DFT results

Sc4Sn2S7N (space group Fmm2), pair in the close arrangement by PBEsol -> closest separation of the N atom pair 3.423 Å